r²SCAN gives rutile GeO2 (P42/mnm) with F on 1.04% of the O sites (7.5×10²⁰ cm⁻³) (periodic array of neutral dopants, at the undoped r2SCAN lattice, site symmetry mm2) (remark: not checked against measurements) a mean F nearest-neighbour bond length of 2.034 angstrom, a smallest first-neighbour distance around fluorine of 2.022 angstrom, a maximum F–ligand bond length of 2.057 angstrom, a F displacement from the substitutional site of 0.02 angstrom and an average distance from the original host atom to its nearest neighbors before substitution of 1.888 angstrom.